Relaxed structures from a DFT study of interstitial B at the Si core of the basal 30° Shockley partial in SiC (P63mc)

They can include metastable forms and reference structures, such as a clean host or a free molecule. Learned potentials proposed many of the starting structures, and made any amorphous part.

The defect in the perfect supercell (BC448Si448, charge +1), relaxed in r2SCAN:
897
Lattice="18.6574 -20.1532 -1.5388 18.6574 20.1532 1.5388 0 0 12.3107" pbc="T T T"
Si 17.767 -17.634 0.001
C 17.768 -15.742 0.001
Si 15.991 -15.114 0.002
Si 21.322 -15.116 0.001
C 15.992 -13.227 0.002
C 21.321 -13.229 0.001
Si 14.216 -12.594 0.002
Si 19.544 -12.597 0.002
Si 24.874 -12.596 0.002
C 14.217 -10.701 0.002
C 19.544 -10.703 0.002
C 24.872 -10.702 0.002
Si 10.667 -10.076 0.002
Si 15.993 -10.077 0.002
Si 21.32 -10.078 0.002
Si 26.647 -10.077 0.002
C 10.668 -8.188 0.002
C 15.993 -8.189 0.002
C 21.319 -8.19 0.002
C 26.644 -8.188 0.002
Si 7.123 -7.558 0.003
Si 12.445 -7.556 0.002
Si 17.768 -7.558 0.002
Si 23.093 -7.558 0.002
Si 28.416 -7.556 0.002
C 7.128 -5.664 0.003
C 12.445 -5.662 0.002
C 17.768 -5.663 0.001
C 23.091 -5.663 0.002
C 28.408 -5.66 0.005
Si 5.36 -5.04 0.007
Si 10.671 -5.038 0.002
Si 15.993 -5.038 0.001
Si 21.315 -5.039 0.002
Si 26.632 -5.036 0.003
Si 31.879 -5.024 0.04
C 5.341 -3.152 0.003
C 21.316 -3.15 0.002
C 10.666 -3.149 0.002
C 15.991 -3.149 0.002
C 26.638 -3.148 0.003
C 31.945 -3.132 0.006
Si 3.567 -2.519 0.005
Si 8.892 -2.517 0.002
Si 14.216 -2.518 0.002
Si 19.54 -2.519 0.002
Si 24.862 -2.517 0.002
Si 30.169 -2.503 0.007
C 3.556 -0.627 0.002
C 8.887 -0.623 0.002
C 14.214 -0.622 0.002
C 19.541 -0.624 0.002
C 24.867 -0.623 0.002
C 30.188 -0.613 0.004
C 35.535 -0.627 0.001
Si -0.001 0 0.001
Si 5.335 0 0.002
Si 10.664 0.002 0.002
Si 15.991 0 0.002
Si 21.317 -0.001 0.002
Si 26.641 0.004 0.002
Si 31.961 0.024 0.009
C 18.656 -18.268 1.54
Si 20.433 -17.634 1.54
C 15.102 -15.739 1.54
C 20.433 -15.741 1.54
Si 18.656 -15.116 1.54
C 13.328 -13.225 1.541
C 18.656 -13.229 1.54
C 23.986 -13.227 1.54
Si 16.88 -12.596 1.541
Si 22.209 -12.597 1.54
C 11.554 -10.7 1.54
C 16.88 -10.702 1.54
C 22.208 -10.702 1.54
Si 13.33 -10.076 1.54
Si 18.656 -10.078 1.54
Si 23.983 -10.078 1.54
C 8.007 -8.189 1.541
C 13.331 -8.188 1.54
C 18.656 -8.19 1.54
C 23.981 -8.189 1.541
C 29.309 -8.188 1.54
Si 9.784 -7.557 1.541
Si 15.107 -7.557 1.54
Si 20.43 -7.558 1.54
Si 25.755 -7.557 1.541
C 9.785 -5.662 1.541
C 15.107 -5.662 1.54
C 20.429 -5.663 1.54
C 25.751 -5.662 1.542
Si 8.013 -5.038 1.543
Si 13.332 -5.037 1.54
Si 18.654 -5.039 1.54
Si 23.975 -5.038 1.541
C 8.004 -3.149 1.541
C 13.329 -3.149 1.54
C 18.654 -3.15 1.54
C 23.977 -3.15 1.541
C 29.295 -3.146 1.545
Si 6.23 -2.517 1.542
Si 11.554 -2.517 1.54
Si 16.878 -2.518 1.54
Si 22.202 -2.519 1.541
Si 27.52 -2.514 1.544
Si 32.852 -2.509 1.541
C 0.888 -0.629 1.539
C 6.222 -0.623 1.541
C 11.551 -0.622 1.54
C 16.878 -0.623 1.54
C 22.205 -0.624 1.541
C 27.529 -0.62 1.542
C 32.863 -0.618 1.538
Si 2.669 0 1.54
Si 8 0.002 1.541
Si 13.327 0.001 1.54
Si 18.654 -0.001 1.54
Si 23.98 0 1.541
Si 29.303 0.007 1.544
Si 34.643 0.002 1.541
C 2.664 1.886 1.54
C 7.997 1.89 1.541
C 13.326 1.891 1.54
C 18.655 1.888 1.54
C 23.984 1.888 1.541
C 29.312 1.894 1.542
C 34.646 1.888 1.54
Si 4.443 2.519 1.54
Si 9.774 2.521 1.541
Si 15.103 2.52 1.54
Si 20.432 2.517 1.54
Si 25.76 2.521 1.541
Si 31.087 2.529 1.544
C 4.441 4.413 1.54
C 9.772 4.416 1.541
C 15.103 4.416 1.54
C 20.434 4.412 1.54
C 25.765 4.415 1.541
C 31.093 4.419 1.542
Si 7.995 5.038 1.54
Si 13.326 5.04 1.54
Si 18.657 5.033 1.541
Si 23.989 5.035 1.541
Si 29.317 5.042 1.541
C 7.994 6.927 1.54
C 13.327 6.932 1.539
C 18.66 6.924 1.542
C 23.992 6.925 1.541
C 29.32 6.928 1.541
Si 11.548 7.559 1.54
Si 16.881 7.552 1.541
Si 22.217 7.551 1.541
Si 27.545 7.558 1.541
C 22.22 9.448 1.542
C 11.548 9.455 1.54
C 16.887 9.452 1.542
C 27.547 9.452 1.54
Si 13.322 10.078 1.541
Si 23.999 10.072 1.542
C 13.32 11.969 1.537
C 24.002 11.962 1.543
Si 15.089 12.606 1.542
C 18.656 16.982 1.531
Si 16.861 17.637 1.544
C 31.042 -5.661 1.568
Si 29.276 -5.034 1.554
Si 18.68 10.029 1.56
C 18.699 11.906 1.58
Si 20.476 12.579 1.558
C 14.979 14.506 1.597
C 20.555 14.484 1.595
Si 18.82 15.118 1.65
Si 17.767 -17.634 3.079
C 17.768 -15.742 3.079
Si 15.991 -15.115 3.079
Si 21.322 -15.116 3.079
C 15.992 -13.228 3.079
C 21.321 -13.229 3.079
Si 14.216 -12.594 3.079
Si 19.544 -12.597 3.079
Si 24.874 -12.596 3.079
C 14.217 -10.701 3.079
C 19.544 -10.703 3.079
C 24.873 -10.702 3.079
Si 10.668 -10.077 3.079
Si 15.993 -10.077 3.079
Si 21.319 -10.078 3.079
Si 26.648 -10.078 3.079
C 10.67 -8.188 3.079
C 15.993 -8.189 3.079
C 21.318 -8.19 3.079
C 26.645 -8.189 3.08
Si 7.125 -7.559 3.082
Si 12.445 -7.556 3.079
Si 17.768 -7.558 3.079
Si 23.092 -7.558 3.079
Si 28.417 -7.557 3.081
C 7.132 -5.663 3.085
C 12.447 -5.662 3.079
C 17.768 -5.663 3.079
C 23.089 -5.663 3.079
C 28.404 -5.662 3.088
Si 5.364 -5.038 3.09
Si 10.674 -5.037 3.079
Si 15.993 -5.038 3.079
Si 21.314 -5.039 3.079
Si 26.631 -5.038 3.083
Si 31.968 -5.035 3.083
C 21.315 -3.15 3.079
C 5.341 -3.149 3.082
C 10.667 -3.148 3.079
C 15.991 -3.149 3.079
C 26.638 -3.149 3.081
C 31.973 -3.148 3.079
Si 3.566 -2.512 3.084
Si 8.893 -2.516 3.079
Si 14.216 -2.518 3.079
Si 19.54 -2.519 3.079
Si 24.862 -2.517 3.08
Si 30.191 -2.514 3.08
C 3.557 -0.622 3.081
C 8.887 -0.622 3.079
C 14.214 -0.622 3.079
C 19.541 -0.624 3.079
C 24.868 -0.623 3.08
C 30.199 -0.621 3.079
C 35.534 -0.626 3.078
Si -0.002 -0.001 3.08
Si 5.336 0.003 3.08
Si 10.664 0.002 3.079
Si 15.99 0 3.079
Si 21.317 -0.001 3.079
Si 26.642 0.003 3.081
Si 31.975 0.005 3.08
C 5.331 1.889 3.079
C 10.662 1.891 3.079
C 15.99 1.89 3.079
C 21.32 1.888 3.079
C 26.648 1.89 3.08
C 31.979 1.891 3.08
Si 7.109 2.521 3.079
Si 12.438 2.522 3.079
Si 17.767 2.518 3.079
Si 23.096 2.518 3.079
Si 28.424 2.523 3.081
Si 33.757 2.521 3.08
C 7.107 4.415 3.079
C 12.438 4.418 3.079
C 17.768 4.413 3.079
C 23.101 4.412 3.079
C 28.429 4.416 3.08
Si 5.33 5.038 3.079
Si 10.661 5.04 3.079
Si 15.992 5.037 3.08
Si 21.325 5.031 3.08
Si 26.653 5.039 3.08
Si 31.983 5.041 3.08
C 10.66 6.929 3.079
C 15.992 6.928 3.079
C 21.329 6.919 3.08
C 26.656 6.926 3.079
Si 19.554 7.541 3.086
Si 8.882 7.558 3.079
Si 14.215 7.559 3.079
Si 24.881 7.555 3.08
Si 30.209 7.559 3.079
C 19.563 9.431 3.094
C 24.884 9.45 3.08
C 8.88 9.453 3.079
C 14.216 9.457 3.078
Si 10.655 10.075 3.079
Si 15.992 10.076 3.078
Si 21.339 10.063 3.086
Si 26.662 10.075 3.08
C 15.991 11.975 3.075
C 21.348 11.953 3.092
Si 12.422 12.596 3.083
Si 17.776 12.575 3.083
Si 23.126 12.59 3.088
C 17.774 14.478 3.06
C 23.149 14.487 3.097
Si 15.976 15.124 3.078
Si 21.395 15.119 3.119
C 15.981 17.005 3.078
C 21.335 17.005 3.086
Si 19.554 17.636 3.086
C 18.656 -18.268 4.619
Si 20.433 -17.634 4.618
C 15.102 -15.739 4.618
C 20.433 -15.741 4.618
Si 18.656 -15.116 4.618
C 13.328 -13.225 4.618
C 18.656 -13.229 4.618
C 23.986 -13.228 4.618
Si 16.88 -12.596 4.618
Si 22.209 -12.597 4.618
C 11.554 -10.7 4.618
C 16.88 -10.702 4.618
C 22.208 -10.703 4.618
Si 13.33 -10.076 4.618
Si 18.656 -10.078 4.618
Si 23.983 -10.078 4.618
C 8.01 -8.191 4.618
C 13.331 -8.188 4.618
C 18.655 -8.19 4.618
C 23.981 -8.19 4.618
C 29.313 -8.186 4.618
Si 9.786 -7.557 4.618
Si 15.107 -7.557 4.618
Si 20.43 -7.558 4.618
Si 25.754 -7.558 4.618
C 9.79 -5.662 4.618
C 15.107 -5.662 4.618
C 20.429 -5.663 4.618
C 25.746 -5.663 4.618
C 31.085 -5.66 4.618
Si 8.02 -5.037 4.618
Si 13.333 -5.038 4.618
Si 18.654 -5.039 4.618
Si 23.972 -5.039 4.618
Si 29.301 -5.037 4.618
C 23.976 -3.15 4.618
C 8.006 -3.148 4.618
C 13.329 -3.149 4.618
C 18.653 -3.15 4.618
C 29.306 -3.149 4.618
Si 6.232 -2.514 4.618
Si 11.555 -2.517 4.618
Si 16.878 -2.519 4.618
Si 22.201 -2.519 4.618
Si 27.527 -2.517 4.618
Si 32.863 -2.515 4.618
C 0.888 -0.628 4.618
C 6.223 -0.621 4.618
C 11.551 -0.622 4.618
C 16.878 -0.623 4.618
C 22.204 -0.624 4.618
C 27.533 -0.622 4.618
C 32.866 -0.623 4.618
Si 2.667 0.002 4.618
Si 8.001 0.003 4.618
Si 13.327 0.002 4.618
Si 18.654 -0.001 4.618
Si 23.979 0 4.618
Si 29.309 0.004 4.618
Si 34.644 0.001 4.618
C 2.664 1.888 4.618
C 7.997 1.89 4.618
C 13.326 1.891 4.618
C 18.655 1.888 4.618
C 23.984 1.888 4.618
C 29.314 1.891 4.618
C 34.646 1.887 4.618
Si 4.443 2.52 4.618
Si 9.774 2.522 4.618
Si 15.103 2.52 4.618
Si 20.432 2.517 4.618
Si 25.76 2.52 4.618
Si 31.09 2.523 4.618
C 4.441 4.413 4.618
C 9.773 4.417 4.618
C 15.103 4.416 4.618
C 20.434 4.412 4.618
C 25.765 4.414 4.618
C 31.094 4.416 4.618
Si 7.995 5.039 4.618
Si 13.326 5.04 4.618
Si 18.656 5.032 4.619
Si 23.989 5.035 4.618
Si 29.318 5.04 4.618
C 7.994 6.927 4.618
C 13.326 6.93 4.618
C 18.658 6.921 4.62
C 23.993 6.923 4.619
C 29.321 6.927 4.618
Si 11.548 7.559 4.618
Si 16.882 7.555 4.618
Si 22.218 7.55 4.62
Si 27.546 7.557 4.618
C 22.224 9.445 4.622
C 11.548 9.455 4.618
C 16.884 9.455 4.617
C 27.548 9.451 4.618
Si 13.324 10.077 4.618
Si 18.666 10.066 4.621
Si 24.001 10.07 4.621
C 13.323 11.969 4.617
C 18.667 11.96 4.62
C 24.006 11.96 4.623
Si 15.1 12.597 4.619
Si 20.45 12.589 4.621
C 15.099 14.493 4.617
C 20.447 14.487 4.621
Si 18.666 15.11 4.625
C 18.655 16.997 4.616
Si 16.876 17.636 4.619
C 28.404 -5.662 6.148
Si 5.364 -5.038 6.146
Si 17.767 -17.634 6.157
C 17.768 -15.742 6.157
Si 15.991 -15.114 6.157
Si 21.322 -15.116 6.157
C 15.992 -13.227 6.157
C 21.321 -13.229 6.157
Si 14.216 -12.594 6.157
Si 19.544 -12.597 6.157
Si 24.874 -12.596 6.157
C 14.217 -10.701 6.157
C 19.544 -10.703 6.157
C 24.873 -10.702 6.157
Si 10.668 -10.077 6.157
Si 15.993 -10.077 6.157
Si 21.319 -10.078 6.157
Si 26.648 -10.078 6.157
C 10.67 -8.188 6.157
C 15.993 -8.189 6.157
C 21.318 -8.19 6.157
C 26.645 -8.189 6.157
Si 7.125 -7.559 6.154
Si 12.445 -7.556 6.157
Si 17.768 -7.557 6.157
Si 23.092 -7.558 6.157
Si 28.417 -7.557 6.155
C 7.132 -5.663 6.151
C 12.447 -5.662 6.157
C 17.768 -5.663 6.157
C 23.089 -5.663 6.157
Si 10.674 -5.037 6.157
Si 15.993 -5.038 6.157
Si 21.314 -5.039 6.157
Si 26.631 -5.038 6.153
Si 31.968 -5.035 6.153
C 21.315 -3.15 6.157
C 5.341 -3.149 6.154
C 10.667 -3.148 6.157
C 15.991 -3.149 6.157
C 26.638 -3.149 6.155
C 31.973 -3.148 6.157
Si 3.566 -2.512 6.152
Si 8.893 -2.516 6.157
Si 14.216 -2.518 6.157
Si 19.54 -2.519 6.157
Si 24.862 -2.518 6.156
Si 30.191 -2.514 6.156
C 3.557 -0.622 6.155
C 8.887 -0.622 6.157
C 14.214 -0.622 6.157
C 19.541 -0.624 6.157
C 24.868 -0.623 6.156
C 30.198 -0.621 6.157
C 35.534 -0.626 6.158
Si -0.002 -0.001 6.157
Si 5.336 0.003 6.157
Si 10.664 0.002 6.157
Si 15.99 0 6.157
Si 21.317 -0.001 6.157
Si 26.642 0.003 6.155
Si 31.975 0.005 6.156
C 5.331 1.889 6.157
C 10.662 1.891 6.157
C 15.99 1.889 6.157
C 21.32 1.888 6.157
C 26.648 1.89 6.156
C 31.979 1.891 6.157
Si 7.109 2.521 6.157
Si 12.438 2.522 6.157
Si 17.767 2.517 6.157
Si 23.096 2.518 6.157
Si 28.424 2.523 6.156
Si 33.757 2.521 6.157
C 7.107 4.415 6.157
C 12.438 4.417 6.157
C 17.767 4.412 6.157
C 23.099 4.413 6.157
C 28.429 4.416 6.156
Si 5.33 5.038 6.157
Si 10.661 5.04 6.157
Si 15.992 5.037 6.157
Si 21.323 5.033 6.157
Si 26.653 5.038 6.157
Si 31.983 5.041 6.156
C 10.66 6.929 6.157
C 15.993 6.929 6.157
C 21.326 6.922 6.157
C 26.657 6.926 6.157
Si 8.882 7.558 6.157
Si 14.214 7.559 6.157
Si 19.55 7.55 6.157
Si 24.883 7.554 6.157
Si 30.209 7.559 6.157
C 19.553 9.447 6.157
C 24.888 9.448 6.157
C 8.882 9.453 6.157
C 14.215 9.456 6.157
Si 10.657 10.077 6.157
Si 15.992 10.075 6.157
Si 21.334 10.068 6.157
Si 26.664 10.074 6.157
C 15.993 11.966 6.157
C 21.336 11.959 6.157
Si 12.43 12.598 6.157
Si 17.773 12.588 6.157
Si 23.116 12.592 6.157
C 17.768 14.485 6.157
C 23.115 14.489 6.157
Si 15.987 15.116 6.157
Si 21.338 15.113 6.157
C 15.987 17.002 6.157
C 21.328 17.002 6.157
Si 19.55 17.633 6.157
C 18.655 -18.269 7.697
Si 20.434 -17.635 7.696
C 15.102 -15.738 7.696
C 20.433 -15.742 7.696
Si 18.656 -15.116 7.696
C 13.328 -13.225 7.696
C 18.656 -13.229 7.696
C 23.986 -13.228 7.696
Si 16.88 -12.596 7.696
Si 22.209 -12.597 7.696
C 11.554 -10.7 7.696
C 16.88 -10.702 7.696
C 22.208 -10.702 7.696
Si 13.33 -10.076 7.696
Si 18.656 -10.078 7.696
Si 23.983 -10.078 7.696
C 8.007 -8.189 7.695
C 13.331 -8.188 7.696
C 18.656 -8.19 7.696
C 23.981 -8.189 7.696
C 29.309 -8.188 7.696
Si 9.784 -7.557 7.696
Si 15.107 -7.557 7.696
Si 20.43 -7.558 7.696
Si 25.755 -7.557 7.695
C 9.785 -5.662 7.695
C 15.107 -5.662 7.696
C 20.429 -5.663 7.696
C 25.751 -5.662 7.694
C 31.041 -5.661 7.668
Si 8.013 -5.038 7.694
Si 13.332 -5.038 7.696
Si 18.654 -5.039 7.696
Si 23.975 -5.038 7.695
Si 29.276 -5.034 7.682
C 8.004 -3.149 7.695
C 13.329 -3.149 7.696
C 18.654 -3.15 7.696
C 23.977 -3.15 7.695
C 29.295 -3.146 7.691
Si 6.23 -2.517 7.694
Si 11.554 -2.517 7.696
Si 16.878 -2.519 7.696
Si 22.202 -2.519 7.695
Si 27.52 -2.514 7.692
Si 32.852 -2.509 7.695
C 0.888 -0.629 7.697
C 6.222 -0.623 7.695
C 11.551 -0.622 7.696
C 16.878 -0.623 7.696
C 22.205 -0.624 7.696
C 27.529 -0.62 7.694
C 32.863 -0.618 7.699
Si 2.669 0 7.696
Si 8 0.002 7.696
Si 13.327 0.001 7.696
Si 18.654 -0.001 7.696
Si 23.98 0 7.695
Si 29.303 0.007 7.692
Si 34.643 0.003 7.695
C 2.664 1.886 7.696
C 7.997 1.89 7.696
C 13.326 1.891 7.696
C 18.655 1.888 7.696
C 23.984 1.888 7.695
C 29.312 1.893 7.694
C 34.646 1.888 7.697
Si 4.443 2.519 7.696
Si 9.774 2.521 7.696
Si 15.103 2.52 7.696
Si 20.432 2.517 7.696
Si 25.76 2.52 7.695
Si 31.088 2.529 7.692
C 4.441 4.413 7.696
C 9.772 4.416 7.696
C 15.103 4.416 7.696
C 20.434 4.412 7.696
C 25.765 4.414 7.695
C 31.093 4.419 7.694
Si 7.995 5.039 7.696
Si 13.326 5.039 7.696
Si 18.657 5.032 7.694
Si 23.989 5.035 7.695
Si 29.317 5.041 7.695
C 7.994 6.927 7.696
C 13.326 6.93 7.696
C 18.658 6.921 7.693
C 23.993 6.923 7.695
C 29.321 6.928 7.696
Si 11.548 7.559 7.696
Si 16.882 7.555 7.696
Si 22.218 7.55 7.694
Si 27.545 7.558 7.696
C 22.224 9.445 7.692
C 11.548 9.455 7.696
C 16.884 9.455 7.697
C 27.548 9.452 7.696
Si 13.324 10.077 7.696
Si 18.666 10.066 7.693
Si 24.001 10.071 7.693
C 13.323 11.969 7.697
C 18.667 11.96 7.694
C 24.006 11.96 7.691
Si 15.1 12.597 7.695
Si 20.45 12.589 7.693
C 15.099 14.493 7.697
C 20.447 14.487 7.693
Si 18.666 15.11 7.689
C 18.655 16.997 7.698
Si 16.876 17.636 7.694
Si 17.766 -17.633 9.235
C 17.767 -15.741 9.235
Si 15.991 -15.114 9.235
Si 21.322 -15.116 9.235
C 15.992 -13.227 9.235
C 21.321 -13.229 9.235
Si 14.216 -12.594 9.235
Si 19.544 -12.597 9.235
Si 24.874 -12.596 9.235
C 14.217 -10.701 9.235
C 19.544 -10.703 9.235
C 24.872 -10.702 9.235
Si 10.667 -10.076 9.235
Si 15.993 -10.077 9.235
Si 21.32 -10.078 9.235
Si 26.647 -10.077 9.234
C 10.668 -8.188 9.235
C 15.993 -8.189 9.235
C 21.319 -8.19 9.235
C 26.644 -8.188 9.234
Si 7.123 -7.558 9.234
Si 12.445 -7.556 9.235
Si 17.768 -7.558 9.235
Si 23.093 -7.558 9.234
Si 28.416 -7.556 9.234
C 7.128 -5.663 9.233
C 12.445 -5.662 9.235
C 17.768 -5.663 9.235
C 23.091 -5.663 9.234
C 28.408 -5.66 9.231
Si 5.36 -5.04 9.229
Si 10.671 -5.038 9.235
Si 15.993 -5.038 9.235
Si 21.315 -5.039 9.235
Si 26.632 -5.036 9.233
Si 31.879 -5.024 9.196
C 5.341 -3.151 9.233
C 21.316 -3.15 9.235
C 10.666 -3.149 9.235
C 15.991 -3.149 9.235
C 26.638 -3.148 9.233
C 31.944 -3.132 9.23
Si 3.567 -2.519 9.232
Si 8.892 -2.517 9.235
Si 14.216 -2.518 9.235
Si 19.54 -2.519 9.235
Si 24.862 -2.517 9.234
Si 30.169 -2.503 9.229
C 3.556 -0.627 9.235
C 8.887 -0.623 9.235
C 14.214 -0.622 9.235
C 19.541 -0.624 9.235
C 24.867 -0.623 9.234
C 30.188 -0.613 9.232
C 35.535 -0.627 9.235
Si -0.001 0 9.236
Si 5.335 0 9.235
Si 10.664 0.002 9.235
Si 15.99 0 9.235
Si 21.317 -0.001 9.235
Si 26.641 0.003 9.234
Si 31.961 0.024 9.227
C 5.331 1.888 9.235
C 10.662 1.891 9.235
C 15.99 1.89 9.235
C 21.32 1.888 9.235
C 26.648 1.891 9.234
C 31.974 1.903 9.23
Si 7.108 2.52 9.235
Si 12.438 2.522 9.235
Si 17.767 2.518 9.235
Si 23.097 2.517 9.235
Si 28.424 2.524 9.233
Si 33.755 2.524 9.234
C 7.106 4.414 9.235
C 12.438 4.418 9.235
C 17.768 4.413 9.234
C 23.101 4.412 9.235
C 28.429 4.417 9.234
Si 5.33 5.037 9.235
Si 10.66 5.039 9.235
Si 15.992 5.037 9.234
Si 21.325 5.031 9.234
Si 26.653 5.039 9.234
Si 31.982 5.041 9.234
C 10.66 6.929 9.235
C 15.992 6.928 9.234
C 21.329 6.919 9.233
C 26.656 6.927 9.235
Si 19.554 7.541 9.228
Si 8.882 7.558 9.235
Si 14.215 7.559 9.235
Si 24.881 7.555 9.234
Si 30.209 7.559 9.235
C 19.563 9.43 9.22
C 8.88 9.453 9.235
C 14.216 9.457 9.235
C 24.884 9.45 9.234
Si 10.655 10.075 9.235
Si 15.992 10.076 9.235
Si 21.339 10.063 9.228
Si 26.662 10.075 9.234
C 15.991 11.974 9.239
C 21.348 11.953 9.223
Si 12.422 12.596 9.231
Si 17.776 12.574 9.232
Si 23.126 12.59 9.226
C 23.149 14.487 9.217
Si 15.976 15.124 9.236
Si 21.395 15.119 9.194
C 15.981 17.005 9.236
C 21.335 17.005 9.228
Si 19.554 17.636 9.228
C 17.774 14.478 9.253
C 18.699 11.906 10.735
C 14.979 14.505 10.716
C 20.555 14.484 10.719
Si 18.819 15.118 10.664
C 18.655 -18.269 10.773
Si 20.434 -17.635 10.773
C 15.102 -15.738 10.774
C 20.433 -15.742 10.773
Si 18.656 -15.116 10.773
C 13.328 -13.225 10.774
C 18.656 -13.229 10.773
C 23.986 -13.228 10.773
Si 16.88 -12.596 10.774
Si 22.209 -12.597 10.773
C 11.553 -10.7 10.774
C 16.88 -10.702 10.774
C 22.208 -10.702 10.773
Si 13.33 -10.076 10.774
Si 18.656 -10.078 10.774
Si 23.983 -10.078 10.773
C 8.006 -8.189 10.774
C 13.331 -8.188 10.774
C 18.656 -8.189 10.774
C 23.981 -8.189 10.773
C 29.307 -8.186 10.773
Si 9.783 -7.557 10.774
Si 15.106 -7.557 10.774
Si 20.431 -7.558 10.773
Si 25.755 -7.557 10.773
C 9.785 -5.662 10.774
C 15.106 -5.662 10.774
C 20.43 -5.663 10.773
C 25.752 -5.662 10.773
C 31.057 -5.653 10.773
Si 8.013 -5.038 10.774
Si 13.332 -5.038 10.774
Si 18.654 -5.039 10.774
Si 23.975 -5.038 10.773
Si 29.279 -5.031 10.773
C 8.003 -3.15 10.774
C 13.329 -3.149 10.774
C 18.654 -3.15 10.774
C 23.977 -3.15 10.773
C 29.294 -3.142 10.773
Si 6.229 -2.518 10.774
Si 11.554 -2.517 10.774
Si 16.878 -2.518 10.774
Si 22.202 -2.519 10.773
Si 27.518 -2.513 10.773
Si 32.788 -2.438 10.773
C 0.888 -0.634 10.774
C 6.222 -0.625 10.774
C 11.551 -0.622 10.774
C 16.878 -0.623 10.774
C 22.205 -0.624 10.773
C 27.528 -0.62 10.773
C 32.836 -0.575 10.773
Si 2.669 -0.002 10.774
Si 8 0.001 10.774
Si 13.327 0.001 10.774
Si 18.654 -0.001 10.774
Si 23.98 0 10.773
Si 29.301 0.01 10.773
Si 34.637 0.005 10.774
C 2.664 1.885 10.774
C 7.996 1.889 10.774
C 13.326 1.891 10.774
C 18.655 1.888 10.773
C 23.985 1.888 10.774
C 29.311 1.895 10.774
C 34.644 1.889 10.774
Si 4.443 2.519 10.774
Si 9.773 2.521 10.774
Si 15.103 2.52 10.773
Si 20.432 2.517 10.773
Si 25.76 2.521 10.773
Si 31.087 2.529 10.773
C 4.441 4.412 10.774
C 9.772 4.416 10.774
C 15.103 4.416 10.773
C 20.434 4.412 10.773
C 25.765 4.415 10.773
C 31.093 4.42 10.774
Si 7.995 5.038 10.774
Si 13.326 5.04 10.774
Si 18.657 5.033 10.773
Si 23.989 5.035 10.773
Si 29.317 5.042 10.774
C 7.994 6.927 10.774
C 13.327 6.932 10.774
C 18.66 6.924 10.771
C 23.992 6.925 10.773
C 29.32 6.928 10.774
Si 11.548 7.559 10.774
Si 16.882 7.552 10.773
Si 22.217 7.551 10.773
Si 27.545 7.558 10.774
C 22.22 9.448 10.772
C 11.548 9.455 10.774
C 16.887 9.452 10.772
C 27.547 9.452 10.774
Si 18.68 10.029 10.753
Si 13.322 10.078 10.773
Si 23.999 10.072 10.772
C 13.32 11.969 10.777
C 24.002 11.962 10.771
Si 15.089 12.606 10.772
Si 20.476 12.579 10.756
C 18.656 16.982 10.783
Si 16.861 17.637 10.769
C 5.331 1.888 12.312
C 10.662 1.891 12.312
C 15.991 1.89 12.312
C 21.32 1.888 12.312
C 26.648 1.891 12.313
C 31.974 1.903 12.317
Si 7.108 2.52 12.312
Si 12.438 2.521 12.312
Si 17.767 2.518 12.312
Si 23.097 2.518 12.312
Si 28.424 2.525 12.313
Si 33.755 2.524 12.313
C 7.106 4.414 12.312
C 12.438 4.418 12.312
C 17.768 4.414 12.312
C 23.101 4.412 12.312
C 28.429 4.417 12.313
Si 5.329 5.037 12.312
Si 10.66 5.039 12.312
Si 15.992 5.036 12.312
Si 21.325 5.032 12.312
Si 26.653 5.039 12.313
Si 31.982 5.041 12.313
C 10.66 6.929 12.312
C 15.993 6.928 12.312
C 21.328 6.92 12.312
C 26.656 6.927 12.312
Si 19.554 7.543 12.312
Si 8.881 7.558 12.312
Si 14.217 7.561 12.312
Si 24.881 7.556 12.312
Si 30.209 7.559 12.312
C 19.557 9.437 12.312
C 8.88 9.453 12.312
C 14.222 9.466 12.312
C 24.883 9.451 12.312
Si 10.655 10.077 12.312
Si 16.002 10.077 12.312
Si 21.335 10.066 12.312
Si 26.661 10.075 12.312
C 16.029 12.007 12.312
C 21.338 11.963 12.312
Si 17.884 12.418 12.312
Si 12.421 12.598 12.312
Si 23.123 12.592 12.312
C 18.457 14.209 12.313
C 23.139 14.486 12.312
B 17.201 14.679 12.314
Si 21.381 15.11 12.312
Si 15.509 15.297 12.312
C 21.335 16.997 12.312
C 15.896 17.109 12.312
Si 19.561 17.629 12.312
